Calculated properties

* monoclinic zirconium oxide (P2_1/c), Ir incorporated on the Zr sublattice (Ir_Zr), charge -2, spin 1/2, about C1 symmetry, nucleus: Zr with 7 O at 2.05 to 2.34 Å, 3.63 Å from the atom with the most spin: DD-PBE0 on HSE06 geometries (remark: not checked against measurements; this charge is never the stable one; the sign means little, as η is near 1) CQ(⁹¹Zr) 28.6 MHz